Within r²SCAN+rVV10, the reaction Ge-Se + H2S → Ge-SH + H-Se of one molecule with one Ge-Se bond in amorphous GeSe₂ network (for one 2.38 Å Ge–Se bond selected for low product energy, attacked Ge coordinated by 4 Se, leaving Se by 2 Ge, Ge–Se–Ge angle 81°) (remark: this method missed its lab check on reaction energies; a learned potential made the glass) is found to have a reaction Gibbs energy at 25 °C and 1 bar partial pressure of each gas of 0.29 eV, a reaction Gibbs energy at 400 °C and 1 bar partial pressure of each gas of 0.84 eV and a reaction Gibbs energy at 900 °C and 1 bar partial pressure of each gas of 1.52 eV.